{"compound": "Sr3Zn3Al2", "space_group": "Cmcm", "method": "r2SCAN", "formation energy [eV per atom]": -0.25}
{"compound": "Mg8FeIn7F40", "space_group": "C2", "method": "r2SCAN", "formation energy [eV per atom]": -3.21}
{"compound": "monoclinic Cu₂₄NbP₇Se₁₆S₁₆", "space_group": "No. 8", "method": "r2SCANh", "formation energy [eV per atom]": -0.35}
{"compound": "Fe7Ge3", "space_group": "R-3m", "method": "r2SCAN+rVV10", "formation energy [eV per atom]": 0.00}
{"compound": "Sc6RuBi2", "space_group": "P-62m", "method": "r2SCAN", "formation energy [eV per atom]": -0.61}
{"compound": "orthorhombic MoIr₅", "space_group": "No. 65", "method": "r2SCAN", "formation energy [eV per atom]": -0.22}
{"compound": "orthorhombic CaCoO₂", "space_group": "No. 63", "method": "r2SCAN", "formation energy [eV per atom]": -2.04}
{"compound": "cubic Pt₂₉Sb₃", "space_group": "No. 221", "system": "nonmagnetic calculation", "method": "r2SCAN", "formation energy [eV per atom]": -0.07}
{"compound": "trigonal KLa₂Se₃", "space_group": "No. 164", "method": "r2SCAN+rVV10", "formation energy [eV per atom]": -2.14}
{"compound": "TbPdTl", "space_group": "P-62m", "method": "BEEF-vdW", "formation energy [eV per atom]": -0.59}
{"compound": "L12 CuAu₃", "method": "r2SCAN", "formation energy [eV per atom]": -0.02, "expt.": "CuAu3 (phase not stated): formation enthalpy -16.1 kJ/mol, or -0.0417 eV/atom (298 K)"}
{"compound": "Sr24SnNb15O64", "space_group": "R3m", "method": "r2SCAN", "formation energy [eV per atom]": -3.07}
{"compound": "rhombohedral GaAlAsP", "space_group": "No. 160", "method": "r2SCAN+rVV10", "formation energy [eV per atom]": -0.57}
{"compound": "rhombohedral PbSb₂Te₄", "space_group": "No. 166", "method": "r2SCAN+rVV10", "formation energy [eV per atom]": -0.23}
{"compound": "orthorhombic CeAsS", "space_group": "No. 62", "method": "r2SCAN", "formation energy [eV per atom]": -1.83}
{"compound": "rhombohedral Tm₂GeI₂", "space_group": "No. 166", "method": "r2SCAN+rVV10", "formation energy [eV per atom]": -1.40}
{"compound": "triclinic Hf₄₈C₁₂O₁₂S", "space_group": "No. 1", "system": "nonmagnetic calculation", "method": "r2SCAN", "formation energy [eV per atom]": -1.31}
{"compound": "monoclinic Cu₁₆Fe₈Si₇PSe₃₂", "space_group": "No. 5", "method": "r2SCAN", "formation energy [eV per atom]": -0.34}
{"compound": "rhombohedral Sc₁₆Ge₁₅RuO₅₆", "space_group": "No. 166", "method": "r2SCAN", "formation energy [eV per atom]": -2.74}
{"compound": "rhombohedral In₃Te₂", "space_group": "No. 166", "method": "r2SCAN+rVV10", "formation energy [eV per atom]": -0.34}
{"compound": "tetragonal MnPd₄", "space_group": "No. 87", "method": "r2SCAN", "formation energy [eV per atom]": -0.29}
{"compound": "hexagonal CaRh₆GeBi₃", "space_group": "No. 187", "method": "r2SCAN", "formation energy [eV per atom]": -0.35}
{"compound": "monoclinic MgVSi₂O₆", "space_group": "No. 15", "method": "r2SCAN", "formation energy [eV per atom]": -2.88}
{"compound": "hexagonal Sr₂NiCu", "space_group": "No. 194", "method": "r2SCAN+rVV10", "formation energy [eV per atom]": -0.01}
{"compound": "trigonal HfTaGaC", "space_group": "No. 164", "method": "r2SCAN", "formation energy [eV per atom]": -0.70}
{"compound": "cubic Th₃NbC₄", "space_group": "No. 221", "method": "r2SCAN+rVV10", "formation energy [eV per atom]": -0.23}
{"compound": "tetragonal BiZr₂O₂", "space_group": "No. 139", "method": "r2SCAN+rVV10", "formation energy [eV per atom]": -2.43}
{"compound": "orthorhombic Cu₃VSe₂S₂", "space_group": "No. 35", "method": "HSE06", "formation energy [eV per atom]": -0.67}
{"compound": "cubic Eu₃InO", "space_group": "No. 221", "method": "r2SCAN", "formation energy [eV per atom]": -1.53}
{"compound": "monoclinic Cu₂BeSnTe₄", "space_group": "No. 7", "method": "r2SCAN+rVV10", "formation energy [eV per atom]": -0.22}
{"compound": "Li4Pd3Ga", "space_group": "Immm", "method": "r2SCAN", "formation energy [eV per atom]": -0.47}
{"compound": "tetragonal Ba₂₄Ge₇O₃₆(CO₄)", "space_group": "No. 119", "method": "r2SCANh", "formation energy [eV per atom]": -2.71}